First-principles data

Task: estimate the RPBE on r2SCAN geometries result for vacancy-mediated Pt diffusion in RuSi [Pm3̄m] (substitutional on the Ru site, paired with a Ru vacancy, chemical potentials limited by the elemental phases or spontaneous vacancy formation, competing compounds neglected) (remark: the same calculation in r2SCAN missed its lab check; may not be converged with the cell's size; an upper bound; diffusion in real samples may be far faster).
Answer: Ea for diffusion, equilibrium cv, Ru-rich 4.42 eV and Ea for diffusion, equilibrium cv, Si-rich 3.95 eV

Task: estimate the optB86b-vdW on r2SCAN geometries result for vacancy-mediated Rh diffusion in TaN [P6̄m2] (substitutional on the N site, paired with a N vacancy, chemical potentials limited by the elemental phases or spontaneous vacancy formation, competing compounds neglected) (remark: the same calculation in r2SCAN missed its lab check; diffusion in real samples may be far faster).
Answer: Ea for diffusion, equilibrium cv, Ta-rich 5.20 eV and Ea for diffusion, equilibrium cv, N-rich 7.87 eV

Q: What does RPBE on r2SCAN geometries give for vacancy-mediated Na diffusion in V₂N [P3̄1m] (substitutional on the V site, paired with a V vacancy, chemical potentials limited by the elemental phases or spontaneous vacancy formation, competing compounds neglected) (remark: the same calculation in r2SCAN missed its lab check; diffusion in real samples may be far faster)?
A: The Ea for diffusion, equilibrium cv, V-rich is 4.74 eV and the Ea for diffusion, equilibrium cv, N-rich is 3.47 eV.

Task: estimate the RPBE on r2SCAN geometries result for vacancy-mediated Rh diffusion in RuAl [Pm3̄m] (substitutional on the Al site, paired with an Al vacancy, chemical potentials limited by the elemental phases or spontaneous vacancy formation, competing compounds neglected) (remark: the same calculation in r2SCAN missed its lab check; a lower, disordered structure isn't counted; an upper bound; the vacancy wasn't relaxed in its final electronic state; diffusion in real samples may be far faster).
Answer: Ea for diffusion, equilibrium cv, Ru-rich 4.93 eV and Ea for diffusion, equilibrium cv, Al-rich 6.19 eV

Q: What does PBEsol on r2SCAN geometries give for vacancy-mediated Li diffusion in Nb₄N₃ [I4/mmm] (substitutional on the Nb site, paired with a Nb vacancy, chemical potentials limited by the elemental phases or spontaneous vacancy formation, competing compounds neglected) (remark: the same calculation in r2SCAN missed its lab check; diffusion in real samples may be far faster)?
A: The Ea for diffusion, equilibrium cv, Nb-rich is 5.66 eV and the Ea for diffusion, equilibrium cv, N-rich is 3.62 eV.

Q: What does r²SCAN give for vacancy-mediated Zr diffusion in AuAl₂ [Fm3̄m] (substitutional on the Al site, paired with an Al vacancy, chemical potentials limited by the elemental phases or spontaneous vacancy formation, competing compounds neglected) (remark: this method missed its lab check; diffusion in real samples may be far faster)?
A: The Ea for diffusion, equilibrium cv, Au-rich is 1.97 eV and the Ea for diffusion, equilibrium cv, Al-rich is 2.70 eV.

Q: What does optB86b-vdW on r2SCAN geometries give for vacancy-mediated Ni diffusion in MoP [P6̄m2] (substitutional on the P site, paired with a P vacancy, chemical potentials limited by the elemental phases or spontaneous vacancy formation, competing compounds neglected) (remark: the same calculation in r2SCAN missed its lab check; an upper bound; diffusion in real samples may be far faster)?
A: The Ea for diffusion, equilibrium cv, Mo-rich is 3.60 eV and the Ea for diffusion, equilibrium cv, P-rich is 4.97 eV.

Q: What does optB86b-vdW on r2SCAN geometries give for vacancy-mediated vanadium diffusion in HfN [Fm3̄m] (substitutional on the Hf site, paired with a Hf vacancy, chemical potentials limited by the elemental phases or spontaneous vacancy formation, competing compounds neglected) (remark: the same calculation in r2SCAN missed its lab check; diffusion in real samples may be far faster)?
A: The Ea for diffusion, equilibrium cv, Hf-rich is 5.31 eV and the Ea for diffusion, equilibrium cv, N-rich is 3.65 eV.